First-principles data

* c-Si, substitutional Pt dopant, in its lowest form at each charge: HSE06 (remark: a charge isn't stable at this strain) ε(+2/+1) − E_VBM at -2% (001) biaxial strain, lowest-energy orientation -0.192 eV, ε(+2/+1) − E_VBM at +2% (001) biaxial strain, lowest-energy orientation -0.168 eV, ε(+2/+1) − E_VBM for the lowest-energy orientation under [110] uniaxial stress at -1% strain -0.043 eV, ε(+2/+1) − E_VBM for the lowest-energy orientation under [110] uniaxial stress at +1% strain -0.040 eV